| crystal | symmetry | system | functional | remark | result |
|---|---|---|---|---|---|
| ordered Sn0.5Si1.5GeC | Pm | - | HSE06 | doubtful | density of electronic states g(E) within roughly 0.4 eV on either side of the Fermi level 0.224 states/eV per atom |
| Sc2Au3Ag(110) slab | P4mm | thickness t = 5.0 Å | HSEsol | - | density of electronic states g(E) within roughly 0.2 eV on either side of the Fermi level 0.517 states/eV per atom |
| Ti4AuZn | P4/mmm | - | r²SCAN+SOC | doubtful: it includes the strain energy of another functional's geometry | E_form -0.3 eV/atom |
| V2Cu | Fmmm | - | PBEsol | - | cell volume per atom 12 Å^3/atom |
| Ac2O3 | P-3m1 | N substituting for O (6-fold site), 1 in 27 | HSE06 | doubtful: two programs disagree under PBEsol | largest local spin magnetic moment μ_spin 0.863 μ_B |
| Li4SrBi2(11-20) slab | R-3m | thickness t = 4.8 Å | r²SCAN+rVV10 | - | CBM depth below vacuum 2.6 eV |
| Cd6ZnHgS6Te2 | P1 | - | r²SCAN | doubtful | reciprocal of the direction-averaged inverse hole effective mass 0.316 m_e |
| Nb5Fe4Si4 | I4/m | neutral Nb antisite on the Fe site (Nb(Fe)), 26-atom supercell, referenced to the pure elements | r²SCAN | doubtful: the cells may be in different spin or electronic states, so their differences needn't come from the stated change | energy of formation 0.6 eV |
| Mg2LaZn2Sn2 | - | (11-20) film, about 9 Å thick (on the ordered crystal's own axes), with Cd for the outermost Mg | r²SCAN | doubtful: the cells may differ in a second way, such as a distortion that only some of them made, so their differences needn't come from the stated change | work function 4.1 eV |
| CaZn2GaAl(100) slab | Imm2 | thickness t = 12.2 Å | mBEEF | - | computed band-gap energy 0.0 eV |
| Mg8Bi(100) slab | I4/mmm | thickness t = 9.7 Å | MS-PBEl | - | work function 3.5 eV |
| dititanium nitride(11-20) slab | P-31m | thickness t = 10.2 Å | BEEF-vdW | - | work function 3.4 eV |
| chalcopyrite copper gallium sulfide | - | Sn atom occupying a Ga lattice site (Sn(Ga)), 1 of 8 replaced | r²SCAN | - | unit-cell parameter a 5.351 Å; unit-cell edge length c 10.66 Å; average distance from the dopant site to its 4 nearest neighbors 2.567 Å; volume change per atom 2.604 % |
| LiNbO3-type ZnTiO3 | R3c | Pt substituting for Zn, 1 in 8 | r²SCAN+rVV10+SOC | - | substitution energy 4.4 eV |
| Ca4Cd3CuO8 | I4/mmm | - | PBEsol+DMFT | - | largest long-lived d-shell local moment in the paramagnetic state 0.775 μ_B; maximum equal-time d-shell moment 0.922 μ_B |
| Sr3BiS4 | I4/mmm | neutral S vacancy (V(S)) (next to 1 Bi and 5 Sr), 32-atom host supercell | WC | - | density of electronic states g(E) within roughly 0.4 eV on either side of the Fermi level 0.276 states/eV per atom |
| LiSeAsS(010) slab | Cm | thickness t = 5.3 Å | PBEsol | - | specific surface energy 0.2 J/m^2 |
| ZrVO4F | C2/m | - | HSE06 | - | E_form -3.1 eV/atom |
| In2AlN3 | R3 | neutral Al vacancy (V(Al)) (site 2 of 2), 24-atom host supercell | r²SCAN | - | computed largest energy gap near the Fermi level 0.204 eV; computed electronic gap between occupied and empty levels 0.000 eV |
| KGaSb4 | Pnma | neutral Sb vacancy (V(Sb)) (site 3 of 4), 48-atom supercell, referenced to the pure elements | WC | doubtful: it includes the strain energy of another functional's geometry | energy of formation 1.4 eV |
| CoAg | P-3m1 | (10-10) surface, 9.3 Å film | r²SCAN | - | work function 4.6 eV |
| Ta6NbMo | Cmmm | Cr atom occupying a Mo lattice site (Cr(Mo)), 1 of 4 replaced | HISS | - | density of electronic states g(E) within roughly 0.4 eV on either side of the Fermi level 0.917 states/eV per atom |
| L12 trinickel silicide(311) slab | - | thickness t = 4.2 Å | HSE06 | - | work function 4.9 eV |
| Ru5Pt4(110) slab | I4/mmm | thickness t = 11.5 Å | HSE06 | - | work function 5.2 eV |